DFT results

Formula & Symmetry & Case & Theory & Remark & Result \\
\hline
NbInF3 & Pm-3m, #221 & - & DFT (PBEsol) & doubtful: two programs disagree under PBEsol & atomic volume 15.3 Å³ per atom \\
MnGaGe & P4/nmm & -1% biaxial strain in the (001) plane & DFT (PBEsol) & - & atomic volume 14.3 Å³ per atom \\
ScAgGa & P-62m, #189 & - & hybrid DFT (HSE06) & doubtful: it includes the strain energy of another functional's geometry & ΔEf -0.43 eV/atom \\
Zn8SeTe7 & Pmm2, #25 & +3.6% shear deformation between [100] and [001] & DFT-LDA & - & median of the energy distribution of optical transitions 4.263 eV \\
manganese hexafluorotitanate (MnTiF6) & Fm-3m, #225 & - & optB88-vdW & - & net spin moment 0.62 μB per atom \\
Cu9Zn2Ge & P4/mmm, #123 & - & WC & - & N(E) within ~0.4 eV of EF 0.265 states/eV per atom \\
RuAgP & F-43m, #216 & - & PET-OMat-S (machine-learned potential) & - & ΔEf 0.10 eV/atom \\
AuSbAs & P2_13, #198 & - & PET-OMAD-S (machine-learned potential) & - & VRH shear modulus G 28.54 GPa; modulus of elasticity (Hill average) 77.34 GPa; elastic constant C11 134.4 GPa; elastic constant C12 66.15 GPa; elastic constant C44 25.31 GPa; Hill-averaged Poisson ratio 0.355 \\